Simulation summary

According to LDA, S_{Pb}^{0} (site 1 of 6) in Pb6SnS3Se4 [P1] (pure-element reservoirs, 28-atom supercell) (remark: doubtful: it includes the strain energy of another functional's geometry) has a formation energy of 2.18 eV. According to HSE06, LaAlWO6(11-20) [P312] (10.1 Å thin film) has a surface energy of 1.04 J/m2. At the optB88-vdW level, Si_{Ga} in defect stannite ZnGa2Se4 (substituted fraction x = 1/10) (remark: doubtful: it includes the strain energy of another functional's geometry) shows a substitution energy of 1.75 eV. At the vdW-DF2 level, Co2PtNiAl2(110) [P4mm] (3.9 Å thin film) (remark: doubtful: it includes the strain energy of another functional's geometry) shows a surface energy of 1.40 J/m2. According to HSE12s, Sc3SeS2 [Immm] has a density of states within about 0.2 eV of the Fermi level of 0.445 states/eV per atom. At the r2SCAN+SOC level, VPd6Cu5 [Cmmm] shows a computed band gap of 0.00 eV. At the LDA level, a 2D form of Sn2TeS6 [P-31m] (2L) shows an ionization potential of 6.20 eV. At the r2SCAN level, Sc2PtSn(110) [P4/mmm] (9.3 Å thin film) shows a mean distance to the nearest neighbour of 2.835 Å, a distance between the film's outermost nuclei of 7.356 Å and a shortest distance between two atoms of 2.623 Å. At the PBEsol level, HfCo2Ga5(100) [I4/mmm] (5.9 Å thin film) shows a density of states within about 0.2 eV of the Fermi level of 0.824 states/eV per atom and a largest spin moment on one atom of 0.494 μB. According to r2SCAN, the (010) surface of Co2Pt2Cu [Imm2] (5.4 Å film) has a surface energy of 1.98 J/m2. According to BEEF-vdW, Vac_{Ru}^{0} in SrRuO3 [R-3c] (pure-element reservoirs, 30-atom supercell) (remark: doubtful: it includes the strain energy of another functional's geometry) has a formation energy of 2.22 eV. According to PBEsol, LaZn2In [Pmma] has a volume of 21.5 Å³/atom. According to r2SCAN, KCNSe(010) [P21/c] (11.2 Å thin film) (remark: doubtful: the cell isn't fully relaxed) has an electron affinity of 1.39 eV. According to PBEsol, Zn substituting for Si (4-fold site) in La2Pt4InSi3 [C222] (1 in 9) has a substitution energy of 0.26 eV. According to HSE06, Rb2KRhCl6(10-10) [P-3m1] (12.1 Å thin film) has a computed smallest direct gap of 3.680 eV. At the optB86b-vdW level, Pt substituting for Sn in SnSb2Te4 [R-3m] (1 in 4) (remark: doubtful: it includes the strain energy of another functional's geometry) shows a substitution energy of 1.13 eV. At the PBEsol level, Vac_{N}^{0} (next to 6 Ta) in Ta5Nb3C2N2 [P3m1] (48-atom supercell) shows a density of states within about 0.4 eV of the Fermi level of 0.462 states/eV per atom. According to PBEsol, RuRhNi2(100) [I-4m2] (7.2 Å thin film) has a density of states within about 0.2 eV of the Fermi level of 1.764 states/eV per atom. According to PBEsol, Vac_{Al}^{0} (5-fold site) in LaGaAl3 [I4mm] (45-atom supercell) has a density of states within about 0.4 eV of the Fermi level of 0.456 states/eV per atom. According to rVV10, a 2D form of SbSeCl [P21/m] (2L) has a computed smallest direct gap of 1.216 eV. According to r2SCAN, Ca4GeTe3Se2 [P1] has a formation energy of -1.63 eV/atom. At the HISS level, the (10-10) surface of GdNiAl [P-62m] (5.9 Å film) shows a density of states within about 0.2 eV of the Fermi level of 0.496 states/eV per atom, a spin polarisation near the Fermi level of 20.48 % and a largest spin moment on one atom of 7.174 μB. According to DD-RSH-CAM, Sr2V2O7 [P-1] has a computed widest gap near the Fermi level of 6.664 eV and a computed gap between filled and empty levels of 6.664 eV. At the HSE06 level, BaMgAu [P4/nmm] shows a computed band gap of 0.00 eV.